DFT-PBEsol predicts that a freestanding 1.2-nm-thick (110)-oriented thin film of CoAl (Pm-3m, no. 221) (6 atomic layers) (remark: this method missed its lab check on elements' work functions) has a WF of 4.95 eV.
optB88-vdW//rev-vdW-DF2 predicts that dissociation of adsorbed NH3 into NH2* and H* on Si-terminated CoSi2(111) (remark: the same calculation in rev-vdW-DF2 missed its lab check; a stray imaginary mode, so a lower structure may lie near) has a forward activation barrier from the adsorbed reactant of 0.97 eV and a transition-state energy referenced to the vapour-phase reactant of 0.13 eV.